{"compound": "silanol-terminated SiO2 (α-cristobalite, (101) face) with 4.9 single ≡Si–OH sites per nm²", "system": "V atom (in Cl2H2NV; bonded to N and 2 Cl, and to O of the surface) of the adsorbed product of the step O-VCl3* + NH3 → O-VCl2(NH2)* + HCl (earlier: VCl4 binds at O-H and loses Cl as HCl), adsorption density 0.61 nm⁻²", "method": "r²SCAN+rVV10", "remark": "the product may have lower forms", "bonded V–N distance [angstrom]": 1.79, "minimum V–Cl bond length [angstrom]": 2.16, "maximum V–Cl bond length [angstrom]": 2.22, "V–O bond length to the surface [angstrom]": 1.76, "height above the topmost non-hydrogen atom of the adsorbate-free surface [angstrom]": 1.3}
{"compound": "all-amorphous HfO2-on-In3GaZn2O8 stack", "system": "Zn atom (bonded to 3 O at 1.97 to 2.15 Å and 1 Ga at 2.48 Å; 1.6 Å from the defect's centre; 1.3 Å into the amorphous In3GaZn2O8 from the interface) at an O vacancy (charge 0; 0.5 Å into the amorphous In3GaZn2O8 from the interface) in a stack", "method": "PBEsol ΔSCF on HSE06 geometries", "remark": "atoms' shifts narrowly missed their lab check; one small model of the interface", "ΔBE (Zn 2p, same atom, with defect minus without) [eV]": 0.24, "initial-state Zn 2p binding energy shift relative to the same atom in the defect-free structure [eV]": 0.68, "contribution of final-state screening to the zinc 2p XPS shift compared with the same atom without the defect [eV]": -0.44}
{"compound": "bond scission in SiH3N(CH3)2* to give N(CH3)2* and SiH3* on Si-terminated TaSi2(10-12) with a pre-existing Ta adlayer of 17.7 atoms per nm²", "system": "slab area 1.53 × 10⁻¹⁴ cm² per cell", "method": "optB88-vdW//rev-vdW-DF2", "remark": "the same calculation in rev-vdW-DF2 missed its lab check on clean surfaces' barriers; the layer has a lower arrangement that the search missed; the clean surface's value is doubtful; further bonds break past the saddle", "ΔΔE_TS (covered − clean, each vs. gas phase) [eV]": -2.13}
{"compound": "4H-silicon carbide", "system": "substitutional Al impurity at the Si site neighboring a substitutional Al impurity at the Si site (AlSi–AlSi), most stable geometry for each charge state", "method": "DD-r²SCAN", "remark": "not checked against measurements", "lowest principal value of the elastic dipole tensor for q = -1, EF = E_VBM (positive = expansive) [eV]": 2.1, "middle of the three eigenvalues of the elastic dipole P, charge state q = -1, Fermi level pinned at the VBM, P > 0 for expansion [eV]": 13.3, "highest elastic dipole principal value for the defect with charge -1, Fermi level at the top of the valence band (expansion positive) [eV]": 16.9}
{"compound": "amorphous In-Ga oxide (In:Ga = 2:1)", "system": "Ga atom (neighbours O at 1.82, 1.86 and 1.88 Å; H at 1.61 Å; nearest metal Ga at 3.14 Å; 1.61 Å from the defect) at an O vacancy holding one H (charge +1; as H on metal; the missing O was bonded to 2 In and 1 Ga; nearest metals Ga at 1.9 Å, In at 2.3 Å, In at 2.6 Å, In at 3.2 Å and In at 3.4 Å)", "method": "r²SCAN ΔSCF", "remark": "not checked against measurements; a learned potential made the glass; without the cell's charged background, about 0.2 eV higher per unit of positive charge", "ΔBE(Ga 2p) relative to the Ga mean in the defect-free film [eV]": 0.31}
{"compound": "Mg at the Σ3 (111)[1-10] symmetric tilt grain boundary in bcc W", "system": "most stable site, one solute atom per 0.70 nm²", "method": "r2SCAN", "minimum Mg-W distance from the solute [angstrom]": 2.90, "Q_Bader(Mg solute) [e]": 1.58, "Voronoi atomic volume of segregated Mg [Å3]": 19.5}
{"compound": "wurtzite AlN", "space_group": "P63mc", "system": "B on Al's site next to Ca on Al's site, in its lowest form at each charge", "method": "r2SCAN", "remark": "not checked against measurements", "lowest principal value of the elastic dipole tensor for q = -1, EF = E_VBM (positive = expansive) [eV]": -4.3, "middle of the three eigenvalues of the elastic dipole P, charge state q = -1, Fermi level pinned at the VBM, P > 0 for expansion [eV]": 8.4, "highest elastic dipole principal value for the defect with charge -1, Fermi level at the top of the valence band (expansion positive) [eV]": 23.3}
{"compound": "reaction MoH2Cp2* → MoH2(cyclo[CCHCHCHCH])(Cp)* + H* on Si-terminated tetragonal MoSi2(112) precovered with 7.3 H per nm²", "system": "slab area 1.65 × 10⁻¹⁴ cm² per cell", "method": "RPBE//rev-vdW-DF2", "saddle-point energy with respect to the gaseous reactant [eV]": 1.49}